At the rSCAN level, Sn4SSeTe2 (Cmmm, orthorhombic) (pressurized to 2 GPa) shows a computed VBM–CBM gap of 0.0 eV.
At the hybrid DFT (HSE06) level, Ba2Cu2Cd2Te5 (P1, triclinic) (pressurized to 1.5 GPa) shows a computed VBM–CBM gap of 1.6 eV.
According to DFT (PBEsol), LiSeO4 (P-1, triclinic) has a computed VBM–CBM gap of 2.9 eV.
At the DFT (r2SCAN) level, AuInO2 (R-3m) shows a computed VBM–CBM gap of 0.3 eV.
According to WC, Cd2SnHg3Te6 (Cm, monoclinic) (pressurized to 6 GPa) has a computed VBM–CBM gap of 0.0 eV.
According to hybrid DFT (HSE06), Ni5Cu2Sn (I4/mmm, tetragonal) has a computed VBM–CBM gap of 0.0 eV.
At the HSE06+D3(BJ) level, BiSb3Se3 (R-3m, rhombohedral) (constrained to the BiSb3Te3 lattice) shows a computed VBM–CBM gap of 0.0 eV.
According to hybrid DFT (HSE06), InGaAl3Sb5 (Cm, monoclinic) ((001) biaxial strain, ε = -0.8%) has a computed VBM–CBM gap of 1.4 eV.
According to hybrid DFT (HSE06), Fe2Pd4SeS3 (Cm) (remark: doubtful: the run may have ended in a false, metastable or unconverged electronic or spin state) has a computed VBM–CBM gap of 0.0 eV.
According to DFT (LDA), SbS2 (C2/m, monoclinic) has a computed VBM–CBM gap of 0.8 eV.
According to hybrid DFT (HSE06), CsNaMnH6 (F-43m, cubic) has a computed VBM–CBM gap of 4.2 eV.
According to M05, SrWO4 (P2/c, monoclinic) has a computed VBM–CBM gap of 5.8 eV.
According to DSH, CsPbInCl6 (P312, trigonal) (biaxially strained by +1.5% in the (0001) plane, cell otherwise fixed) has a computed VBM–CBM gap of 6.5 eV.
At the hybrid DFT (HSE06) level, Sr3Mg2Ag2Bi4 (P-3m1) (+1.2% biaxial strain in the (0001) plane) shows a computed VBM–CBM gap of 0.0 eV.
According to DFT (r2SCAN), NaBrF2 (R-3m, rhombohedral) has a computed VBM–CBM gap of 1.9 eV.
At the M06-SX level, V5CoSi2 (P-4m2, tetragonal) shows a computed VBM–CBM gap of 0.0 eV.
According to GW (G0W0 from PBEsol), C5H10N2O5 (C2/c, monoclinic) (pressurized to 1 GPa) has a computed VBM–CBM gap of 7.8 eV.
At the HSEsol level, SrIr2Si2 (I4/mmm, tetragonal) shows a computed VBM–CBM gap of 0.0 eV.
At the hybrid DFT (HSE06) level, NbHfPt2Te8 (C2/m, monoclinic) shows a computed VBM–CBM gap of 0.0 eV.
According to DFT (r2SCAN), ZnAl2O4 (I4_1/amd, tetragonal) (constrained to the ZnV2O4 lattice) has a computed VBM–CBM gap of 4.1 eV.
At the hybrid DFT (HSE06) level, MoCo4Al5 (P4/mmm, tetragonal) ((001) biaxial strain, ε = +2.4%) shows a computed VBM–CBM gap of 0.0 eV.
At the hybrid DFT (HSE06) level, SrC2 (P-1, triclinic) (input structure: variant 2 in space group P-1) shows a computed VBM–CBM gap of 3.0 eV.
At the mTASK level, RhSnTe (P2_1/c, monoclinic) shows a computed VBM–CBM gap of 0.3 eV.
According to HISS, NbPdSi (Pnma, orthorhombic) (ε_[100] = +2%, uniaxial) has a computed VBM–CBM gap of 0.0 eV.
According to DD-PBE0, C4Cl3CoO4Si (R3, rhombohedral) (ε_[11-20] = -0.75%, uniaxial) has a computed VBM–CBM gap of 7.4 eV.
According to hybrid DFT (HSE06), SnTe3 (P2_1/m, monoclinic) (constrained to the FeTe3 lattice) has a computed VBM–CBM gap of 0.0 eV.
At the hybrid DFT (HSE06) level, Na3ScCl6 (R3, rhombohedral) (constrained to the Na3LuCl6 lattice) shows a computed VBM–CBM gap of 5.8 eV.
At the rev-vdW-DF2 level, Sn5S6Te4 (P3m1, trigonal) ((0001) biaxial strain, ε = +1.6%) shows a computed VBM–CBM gap of 0.0 eV.
At the optB88-vdW level, In4SeS (R-3m, rhombohedral) shows a computed VBM–CBM gap of 0.0 eV.
At the HSE12s level, Pt2Cu3 (R-3m, rhombohedral) (constrained to the Co2Cu3 lattice) shows a computed VBM–CBM gap of 0.0 eV.
At the hybrid DFT (HSE06) level, Ba2ZnAl (Imm2, orthorhombic) shows a computed VBM–CBM gap of 0.0 eV.
At the DFT (PBEsol) level, V2Mn3Au (P6_3/mmc, hexagonal) (constrained to the Nb2Mn3Au lattice) shows a computed VBM–CBM gap of 0.0 eV.